First-principles data

Within HSE06, a (100) film of Pd5Ni7 (about 12 Å thick ({10-12} on the underlying hexagonal axes), with Pt for the outermost Pd) (remark: doubtful) is found to have a workfunction of 4.5 eV.
Within r²SCAN, the (100) surface of CaPtAl [P4/nmm] (4.2 Å film) is found to have a workfunction of 2.7 eV.
the Ti3TaRu2 (1 1 0) surface [P4/mmm, No. 123] (thickness t = 6.5 Å) was studied in HSE06, where its workfunction equals 4.5 eV.
Within r²SCAN, the CaY2Pd (1 1 0) surface [P4/mmm, No. 123] (thickness t = 7.5 Å) is found to have a workfunction of 2.9 eV.
Within HSE12s, the half-Heusler TaIrGe (1 1 0) surface (thickness t = 6.3 Å) is found to have a workfunction of 4.5 eV.
Within optB88-vdW, the Sc3Pd2In3 (10-10) surface [P-62m, No. 189] (thickness t = 6.4 Å) is found to have a workfunction of 3.9 eV.
the YIrSi3 (1 0 0) surface [I4mm, No. 107] (thickness t = 6.2 Å) was studied in r2SCAN+SOC, where its workfunction equals 4.2 eV.
A (100) film of La2IrGe (about 11 Å thick (on the ordered crystal's own axes)) was studied in HSE06, where its workfunction equals 3.3 eV.
The (010) surface of CeCoC2 [Cc] (13.0 Å film) was studied in HSE06, where its workfunction equals 2.9 eV.
the Mo8Ru (1 1 0) surface [I4/mmm, No. 139] (thickness t = 13.2 Å) was studied in r2SCAN+SOC, where its workfunction equals 4.8 eV.
Within HSEsol, the PtSbSe (0 1 0) surface [Pmn21, No. 31] (thickness t = 10.3 Å) is found to have a workfunction of 4.5 eV.
Within LDA, an atomically thin sheet of Ni2AsSe2 [P63/mmc, No. 194] (4 layers thick) is found to have a workfunction of 5.3 eV.